First-principles data

Task: estimate the r²SCAN+rVV10 result for Tl<sub>2</sub>Rb<sub>2</sub>Se<sub>3</sub> (space group C2/m, no. 12).
Answer: calculated smallest same-k valence-to-conduction gap with SOC 0.75 eV

Task: estimate the r²SCAN result for WNb<sub>15</sub> (space group Cmmm, no. 65).
Answer: width of the hyperbolic region 0.00 eV and average imaginary part of the interband relative permittivity (800–2500 nm) 14

Q: What does r²SCAN give for InZnAg<sub>2</sub>Sr (space group Imm2, no. 44)?
A: The free-carrier plasma frequency is 5.61 eV, the root-mean-square Fermi velocity is 8.34 ×10⁵ m/s, the ρ·λ is 13.7 ×10⁻¹⁶ Ω m², the minimum unscreened plasma frequency is 4.65 eV, the Drude plasma energy (maximum over directions) is 6.26 eV and the product of resistivity and electron mean free path along the most favourable axis is 11.0 ×10⁻¹⁶ Ω m².

Q: What does r²SCAN+rVV10 give for La2Sc2Sb2P (space group I4/mmm)?
A: The main component V<sub>zz</sub> of the EFG tensor at P is 2.45 ×10²¹ V/m² and the phosphorus electric field gradient (EFG) asymmetry parameter is 0.00.